Simulation summary

ωB97X-D3(BJ) run on gaseous PCl2(NCO)⁻, doublet, anion of: dichloro(isocyanato)phosphine finished: shortest P–Cl bond length (central atom to ligand) = 2.290 angstrom, longest P–Cl distance from the central atom to a ligand = 2.455 angstrom, P–N separation = 1.703 angstrom, Cl–P–Cl interatomic angle = 180 deg, smallest angle between P–Cl and P–N bonds at the same P atom = 89 deg, largest Cl–P–N bond angle = 90 deg
LDA run on Gd,Ta-codoped polar orthorhombic ZrO2 (Pca2₁) with 6.25% Gd and 6.25% Ta on the cation sites, stress-free cell, one SQS of composition Zr28Gd2Ta2O64, uniform +P to -P reversal, polar ↔ spacer layers (remark: the same calculation in r2SCAN+rVV10 missed its lab check; real films switch at far lower fields) finished: theoretical intrinsic coercivity from the steepest slope of the polarization-reversal path, forward = 9.0 MV/cm, homogeneous-switching coercive field from the path's steepest slope, backward = 10.1 MV/cm